Calculated properties

Calculations on a pair made of oxygen-site carbon and hafnium-site tantalum (C_O–Ta_Hf) in m-HfO2 (charge +2, spin 1/2, on the O site with 3 Hf at a mean 2.08 Å, about C1 symmetry, nucleus: Hf with 7 O at 2.04 to 2.30 Å, 3.07 Å from the atom with the most spin) with r²SCAN on HSE06 geometries (remark: hardly checked against measurements for such a metal; the isotropic part lacks core polarization) yield an A_iso(¹⁷⁷Hf) of 13.8 MHz and a ¹⁷⁷Hf dipolar HFC A_dip (A∥ = A_iso + 2A_dip) of 0.94 MHz.